First-principles data

According to SOGGA11, Zr₃S₂Te₃Se (P1) (remark: doubtful: it includes the strain energy of another functional's geometry) has an enthalpy of mixing ΔH_mix from the R3 end members Zr₃S₂Se₄ and Zr₃S₂Te₄ of -1.215 meV per atom.